Computed values

Within GGA-PBE, InGa₂N₃ in P3̄m1, No. 164 (+2% uniaxial strain along [11-20], other dimensions held) is found to have a mean distance to the nearest neighbour of 2.175 Å, a shortest distance from In to its first shell of neighbours of 2.316 Å and a longest distance from In to its first shell of neighbours of 2.330 Å.
Pb₄SSeTe₂ in Pmmm, No. 47 was studied in DFT-LDA, where its energy relative to the Pmm2 order equals 34.65 meV/atom.